Task: estimate the DFT-r2SCAN result for a Zn atom (bonded to 4 O; 3.32 Å from the defect) at interstitial H (charge -1; as H on metal; nearest metals Zn at 1.6 Å, Ga at 1.8 Å, In at 3.0 Å, In at 3.2 Å and Zn at 3.3 Å) in non-crystalline In–Ga–Zn oxide with [In]:[Ga]:[Zn] = 2:1:1 (remark: not checked against measurements; a learned potential made the glass; usually not the lowest form at this charge; without the cell's charged background, about 0.2 eV higher per unit of positive charge; with the core hole its sign may differ).
Answer: initial-state zinc 1s core-electron binding energy minus its mean value in the film without defects 0.08 eV and initial-state Zn 1s core-level binding energy shift relative to the same atom in the defect-free structure 0.08 eV

Task: estimate the RPBE//rev-vdW-DF2 result for CHCHCCHCH* → CHCHC* + C2H2* on Mo(110).
Answer: activation energy (Ea) relative to the adsorbed reactant state 0.61 eV

Task: estimate the transition-state theory on rev-vdW-DF2//r2SCAN+rVV10 result for the reaction MoOF5* + H2 → MoHF5(OH)* on amorphous HfO2 with 6.7 OH per nm², carrying the product of MoF6 → MoF5* + F* (with one of the surface's O pulled off it and onto the Mo in the product's settled form) (1.19 nm² cell, gas at 10 Pa) (remark: not checked against measurements; one patch of a glass that a learned potential made; the precursor's own reaction is doubtful; with estimated vibrations).
Answer: log10[k(250 °C)/s⁻¹] for the adsorbed precursor state reacting -7.4

Q: What does RPBE give for a single Cu adatom on one layer of pseudomorphic Au on Ru(0001) (remark: the same calculation in r2SCAN+rVV10 missed its lab check on metal adatoms; the added element's arrangement is assumed)?
A: The E_ads (vs. isolated atom, negative = bound) is -1.972 eV.

Task: estimate the optB88-vdW//rev-vdW-DF2 result for the elementary step SiC* → C* + Si* on IrAl(110) (Al/Ir-terminated) (remark: the same calculation in rev-vdW-DF2 missed its lab check).
Answer: activation energy (Ea) relative to the adsorbed reactant state 0.55 eV

Task: estimate the rev-vdW-DF2 result for an adsorbed CH3C layer on the Si-terminated (210) surface of HfSi (lattice constants b < c < a) (A = 1.07 nm²).
Answer: work function at an adsorbate density of 11.2 nm⁻² 3.49 eV and average Bader charge per adsorbate at a coverage of 11.2 nm⁻² -1.45 e

Task: estimate the DFT-r2SCAN result for an In atom (bonded to 4 O; 3.44 Å from the defect) at an O vacancy holding two H (charge +2; as one H on metal and a hydroxyl; the missing O was bonded to 1 In, 1 Ga and 1 Zn; nearest metals Zn at 1.9 Å, In at 2.1 Å, Ga at 2.7 Å, Zn at 3.4 Å and Zn at 3.4 Å) in amorphous InGaZnO4 of low density (5.53 g/cm³) (remark: such values missed their lab check, which had only other elements; a learned potential made the glass).
Answer: ¹¹⁵In NMR quadrupolar coupling parameter C_Q 324 MHz and quadrupolar asymmetry parameter ηQ 0.28

Q: What does transition-state theory on optB88-vdW//r2SCAN+rVV10 give for (cyclopentadienyl)trimethoxohafnium adsorbed on a full inhibitor layer of aniline (bound by aniline → C6H6N* + ½ H2; 2.0 per nm²) on W(110) (clean surface) (lateral cell area 1.48 nm², under 10 Pa of gas) (remark: not checked against measurements; with estimated vibrations)?
A: The base-10 logarithm of the equilibrium fractional coverage of the intact adsorbate at 250 °C, without reactions is -3.9.

Task: estimate the rev-vdW-DF2//r2SCAN+rVV10 result for the reaction [C5H13O2Si]* + Ru(chd)(CO)3 → [C5H13O2Si]Ru(chd)(CO)2* + CO (Ru(chd)(CO)3 = tricarbonyl(1,3-cyclohexadiene)ruthenium) at a full inhibitor layer of trimethoxy(propyl)silane (bound by Si(nPr)(OMe)3 + H* → SiC5H13O2* + CH4O; 2.8 per nm²) on amorphous SiO2 with 4.1 OH per nm² (1.45 nm² cell) (remark: not checked against measurements; an unconfirmed saddle; one patch of a glass that a learned potential made; the slab has a lower form).
Answer: ETS − E(separated reactants) 1.51 eV and energy barrier with respect to the adsorbed state 2.04 eV

Task: estimate the PBE0-D3(BJ) result for the gas-phase reaction Al(CH3)ClI → AlI + CH3Cl (remark: not checked against measurements).
Answer: 298 K enthalpy of reaction 290.7 kJ/mol and molar reaction entropy at 298 K, 1 bar 115 J/(mol K)

Q: What does DFT-HSE06 give for a substitutional aluminum impurity at the gallium site (AlGa) in beta-gallium oxide (neutral defect on the tetrahedral Ga site)?
A: The Al self-force constant along the softest principal axis is 22.7 eV/Å², the Al self-force constant in the principal direction of intermediate stiffness is 26.8 eV/Å² and the maximum principal value of the onsite force-constant tensor Φii of the aluminum atom is 29.8 eV/Å².

Q: What does r2SCAN + a Boltzmann size-effect model give for fluorite-type PtIn2 (monocrystalline with (111) top facet, current flow in the plane of that facet and normal to [10-1], zero surface specularity) (remark: not checked against measurements; its bulk resistivity comes from a calculation that missed its lab check)?
A: The electrical resistivity at T = 295 K for a square cross-section interconnect line with 5 nm width is 23.6 μΩ cm, the electrical resistivity at T = 295 K for a square cross-section interconnect line with 10 nm width is 14.5 μΩ cm and the electrical resistivity at T = 295 K for a square cross-section interconnect line with 20 nm width is 9.97 μΩ cm.

Q: What does HISS give for the vacancy–oxygen complex (V_Si–O_i) in silicon (Si) (M_tot = 0 μ_B at q = 0, M_tot = 1 μ_B at q = -1) (remark: a lower electronic state was found; such barriers missed their lab check, and real ones can be far lower)?
A: The classical barrier for electron capture at charge state 0 (configuration-coordinate diagram) is 0.04 eV, the electron capture barrier from Marcus theory (initial charge state 0) is 0.07 eV and the Eb (Marcus), hole capture, q = -1 is 1.00 eV.

Task: estimate the PBEsol on rescaled r2SCAN geometries result for an unsupported Ø 0.43 nm nanowire with [110] axial orientation, made of tetragonal tantalum arsenide (TaAs) (I41md) (Ta2As2 per period, 4 atoms in total).
Answer: N(EF) 0.628 states/(eV atom)

Task: estimate the r2SCAN on HSE06 geometries result for the arsenic–vacancy complex (AsSi–VSi) in 4H-silicon carbide (4H polytype, charge -2, spin 1/2, on the quasi-cubic site of Si and the quasi-cubic site of Si, about C1 symmetry, nucleus: C with 3 Si at 1.78 Å, 3.38 Å from the atom with the most spin).
Answer: net spin within the atom's Voronoi cell 0.120 electrons

Q: What does PW6B95-D3(BJ)//ωB97X-D3(BJ) give for the gas-phase reaction Si(CH3)3(N(CH3)2) + Si(CH3)(OSiH3)3 → Si(CH3)4 + Si(OSiH3)3(N(CH3)2) (second reactant: a molecular model of a methyl; surface modeled: a low-k organosilicate) (remark: not checked against measurements)?
A: The H(products) − H(reactants) at 298 K is -6.6 kJ/mol.